Calculated properties

DFT-r2SCAN predicts that Mg4 Pd15 Sn1 (P4/mmm) has a plasma frequency of 3.96 eV, a rms Fermi velocity of 3.38 ×10⁵ m/s, a resistivity times mean free path of 13.2 ×10⁻¹⁶ Ω m², a lowest plasma frequency of 3.44 eV, a highest plasma frequency of 4.19 eV and a resistivity times mean free path along best axis of 12.0 ×10⁻¹⁶ Ω m².
r2SCAN+rVV10 gives La1 Sr3 Te4 (Cmmm) a plasma frequency of 2.84 eV, a rms Fermi velocity of 6.05 ×10⁵ m/s, a resistivity times mean free path of 37.2 ×10⁻¹⁶ Ω m², a lowest plasma frequency of 2.67 eV, a highest plasma frequency of 2.99 eV and a resistivity times mean free path along best axis of 34.3 ×10⁻¹⁶ Ω m².